Simulation summary

At the revTPSS level, HfZrAl (space group P63/mmc) shows a calculated energy gap of 0.00 eV.
According to DFT (PBEsol), the (11-20) face of TaNb2VC2 (space group P3m1) (film thickness 9.2 Å) has a calculated energy gap of 0.00 eV.
At the DFT (r2SCAN) level, the (010) face of Hf3BSe3 (space group P21/m) (film thickness 7.1 Å) shows a mean nearest-neighbour distance of 2.388 Å, a distance between the top and bottom atomic planes of the slab of 6.596 Å and a shortest nearest-neighbor distance of 2.216 Å.
At the HSE03 level, ScTiN (space group Pnma) shows a calculated energy gap of 0.00 eV.
According to rVV10, Cl incorporated on the S sublattice (Cl(S)) (next to 2 Hf and 1 V) in Hf2ZrVS8 (space group P2/m) (on 1 of 16 sublattice sites) has a DOS within ~0.4 eV of EF of 0.258 states/eV per atom, a spin polarization P close to the Fermi level of 89.38 %, a total magnetic moment per cell of 3 Bohr magnetons and a largest local magnetic moment (spin contribution) of 1.497 Bohr magnetons.
According to MVS, the (110) face of neptunium monotelluride (space group Pm-3m) (film thickness 15.7 Å) has a magnetic moment per atom of 2.37 μB/atom.
According to SOGGA, the (100) face of Ni3Al2 (space group Fdd2) (film thickness 8.4 Å) has an electron work function of 4.78 eV.
At the DFT (r2SCAN) level, neutral antisite Sc on the Fe sublattice (ScFe) in ScMnFe2C (space group P4/mmm) (40-atom simulation cell) shows a DOS within ~0.4 eV of EF of 0.399 states/eV per atom, a total magnetic moment per cell of 0.005 Bohr magnetons and a largest local magnetic moment (spin contribution) of 2.519 Bohr magnetons.
At the r²SCAN+SOC level, As substituting for Cu in La2Cu2O5 (space group Pbam) (1 in 8) (remark: doubtful: it includes the strain energy of another functional's geometry) shows a substitutional energy of -0.17 eV.
At the DFT (r2SCAN) level, Bi incorporated on the Sn sublattice (BiSn) (10-fold site) in Ti7Sn4 (space group C2/m) (on 1 of 12 sublattice sites) shows a DOS within ~0.4 eV of EF of 0.966 states/eV per atom.
According to DFT (PBEsol), neutral antisite Al on the Si sublattice (AlSi) (site 2 of 3) in Co3AlSi5 (space group P-1) (36-atom host supercell, chemical potentials taken from the elemental phases) has a formation energy of 0.37 eV.
At the r²SCAN+SOC level, Pt incorporated on the Nb sublattice (PtNb) (11-fold site) in pentaniobium trisilicide (space group Fmmm) (on 1 of 20 sublattice sites) (remark: doubtful: it includes the strain energy of another functional's geometry) shows a substitutional energy of 1.34 eV.